Computed values

According to HSE06, a neutral hafnium-on-platinum antisite defect (site 2 of 4) in HfPt9Sn2 in P4/mmm (24-atom supercell, referenced to the pure elements) (remark: doubtful: it includes the strain energy of another functional's geometry) has an energy of formation of -0.81 eV.

At the r2SCAN+SOC level, a neutral Mg vacancy (site 3 of 5) in Mg14InGa in P4/mmm (64-atom cell, from the pure elements) (remark: doubtful: it includes the strain energy of another functional's geometry) shows an energy of formation of 0.52 eV.

According to r²SCAN, a (0001)-cut slab of VCo3 (~14 Å thick, outermost Co replaced by Ru) has an average DOS within approximately ±0.2 eV of the Fermi level of 1.125 states/eV per atom.

According to SCAN+rVV10, the (110) surface of TaPt in P4/nmm (9.4 Å thick layer) has an average DOS within approximately ±0.2 eV of the Fermi level of 0.729 states/eV per atom.

According to B1WC, a thallium-on-indium substitution (site 1 of 4) in InGaTe2 in P3m1 (Tl doping level: 8.33%) has a calculated maximum bandgap in the neighbourhood of the Fermi energy of 0.916 eV and a calculated energy of the lowest unoccupied state relative to the highest occupied state of 0.916 eV.

According to r²SCAN, AuCu2GaTe4 in Amm2 has an a-axis lattice constant of 4.253 Å, a b-axis length of 8.566 Å, a cell length c of 11.98 Å, a ρ_calc of 6.881 g/cm³, an avg. NN distance rNN of 2.562 Å and an average nearest-neighbor distance around Au (CN = 4) of 2.686 Å.

At the r²SCAN level, the (010) surface of Cd2Hg2ZnS5 in Cm (4.1 Å thick layer) shows a surface energy of 0.31 J/m^2.

At the r²SCAN level, the (110) surface of IrCoCuAl in F-43m (6.2 Å thick layer) shows an avg. NN distance rNN of 2.480 Å, a distance between the top and bottom atomic planes of the slab of 4.302 Å and a minimum nearest-neighbour distance of 2.445 Å.

At the HSE06 level, the (001) surface of TaNb2O6 in P4_2/mnm (4.4 Å thick layer) shows an average DOS within approximately ±0.2 eV of the Fermi level of 0.317 states/eV per atom.

At the optB88-vdW level, the (11-20) surface of MgInVCl6 in P312 (9.5 Å thick layer) shows an E_vac − E_VBM of 5.67 eV.

According to HSE06+SOC, Pd substituting for Al in zinc-blende AlP in F-43m (1 in 27) has a largest single-atom μ_orb (magnitude) of 0.065 μB.

At the PBEsol level, UN2 (uranium dinitride) in Fm-3m shows a VRH shear modulus G of 109.5 GPa, a Young's modulus E in the Hill approximation of 290.1 GPa, a stiffness matrix element C11 of 526.1 GPa, a stiffness matrix element C12 of 149.5 GPa, a stiffness matrix element C44 of 75.01 GPa and a ν (Hill average) of 0.324.

According to PBEsol, the (110) surface of CaZr4Zn5 in P4/mmm (7.1 Å thick layer) has a vacuum work function of 3.91 eV.

At the SevenNet-l3i5 (machine-learned potential) level, Sc3Zr2Co2 in C2/m shows a lowest optical-branch frequency at the BZ center (negative for an imaginary mode) of 68.86 cm^-1.

According to TM, a (11-20)-cut slab of PdTe (palladium monotelluride) (~10 Å thick, outermost Pd replaced by Fe) has a vacuum work function of 4.56 eV.

At the r2SCAN+D3(BJ)-ATM level, a neutral helium interstitial defect in Ti6InBi in Pm-3 (32-atom supercell, referenced to the pure elements) shows an energy of formation of 2.69 eV.